Calculated properties

Task: estimate the DFT (r2SCAN) result for MgAuSb in P63/mmc.
Answer: volume 23.1 Å³/atom

Q: What does BEEF-vdW give for LaSc4Ga5 in P4/mmm?
A: The formation energy is -0.57 eV/atom.

Task: estimate the PET-OMat-S (machine-learned potential) result for Co6AgAl2 in Fmmm.
Answer: volume 12.1 Å³/atom

Task: estimate the DFT-PBEsol result for CsTmO2 in R-3m (with the lattice vectors of RbTmO2).
Answer: density of states within about 0.2 eV of the Fermi level 1.490 states/eV per atom, mean Fermi velocity 0.365 10⁵ m/s, spin polarisation near the Fermi level -100 %, shear modulus (Hill average) 52.54 GPa, Young's modulus (Hill average) 137.6 GPa and elastic constant C11 205.2 GPa

Task: estimate the BEEF-vdW result for CdZrN2 in I41/amd.
Answer: formation energy -0.62 eV/atom

Q: What does r2SCAN+D3(BJ) give for CaMgTi4O10 in Amm2 (+1% [001] uniaxial strain, lateral dimensions fixed) (remark: doubtful)?
A: The electron effective mass is 1.35 m_e.

Q: What does SCAN+rVV10 give for C6H8O4 in P1 (+3.6% biaxial strain in (010), no Poisson relaxation)?
A: The theoretical band gap is 3.76 eV.

Q: What does DFT (r2SCAN) give for MgCu4P2 in R-3m (-1% strain applied along the [11-20] axis)?
A: The lattice constant c is 21.06 Å, the density is 5.930 g/cm³, the mean distance to the nearest neighbour is 2.384 Å, the shortest distance from Mg to its first shell of neighbours is 2.814 Å, the longest distance from Mg to its first shell of neighbours is 3.022 Å and the mean transverse strain is 0.440 %.